{"formula": "MnAlSi", "sg": "I4mm", "case": "(001) surface, ending in Al over Mn, from the bulk band edges", "xc": "HSE06", "EA [eV]": 2.08}
{"formula": "Y2CS", "sg": "R-3m", "case": "(10-11) surface, ending in half a plane of S over Y, from the bulk band edges", "xc": "r2SCAN", "EA [eV]": 3.89}
{"formula": "barium metavanadate (BaV2O6)", "sg": "C2/m", "case": "(010) face, outermost layer BaV2O6, subsurface BaV2O6, from the bulk band edges", "xc": "r2SCAN", "EA [eV]": 3.77}
{"formula": "Zn2MgS3", "sg": "Imm2", "case": "(132) face, outermost layer Zn2MgS3, subsurface Zn2MgS3, from the bulk band edges", "xc": "r2SCAN", "EA [eV]": 3.38}
{"formula": "Sr6Co(CN2)2N3", "sg": "P21212", "case": "(010) surface, ending in half a plane of N over C, from the bulk band edges", "xc": "r2SCAN", "EA [eV]": 1.79}
{"formula": "C5H6O6U", "sg": "P21/c", "case": "(010) face, outermost layer H, subsurface H, H, HC (out of H3C), O, O (out of CO), half a plane of C, half a plane of C, half a plane of C, C (out of CO), 2 H (out of H3C), 2 O and O, from the bulk band edges", "xc": "HSE06", "EA [eV]": 3.37}
{"formula": "CuY2KS4", "sg": "Cmcm", "case": "(001) face, outermost layer KCuS, subsurface S, from the bulk band edges", "xc": "r2SCAN", "EA [eV]": 3.17}
{"formula": "KPO2F2", "sg": "Pnma", "case": "(210) surface, ending in F over OF, from the bulk band edges", "xc": "HSE06", "EA [eV]": 1.22}